With r²SCAN, we obtain for beta-silicon carbide (applied [110]–[001] shear of +2.25%) a calculated E_g (direct) of 4.888 eV. In the lab, unstrained SiC (3C, F-43m) shows a smallest direct gap of 6.0 eV (298 K).